According to HISS, one H sitting in an O vacancy of amorphous In-Zn oxide having In:Zn = 5:1 (n-type limit (EF at the CBM), references ½O2 and ½H2) (remark: a learned potential made the glass; not checked against measurements; some of its traps are shallow in r2SCAN, and may ionise in a larger cell; at some sites another trap is over 1 eV lower) has a site-to-site standard deviation of the formation energy in charge state -1 of 0.56 eV.
At the HSE06 (relaxed in HSE06) level, H interstitial in amorphous In-Ga-Zn-O (In:Ga:Zn = 10:1:1) (EF = E_CBM, μ = ½E(H2)) (remark: a learned potential made the glass; not checked against measurements) shows a standard deviation of E_form across sites for q = -1 (only the hydride included at q = -1) of 0.43 eV.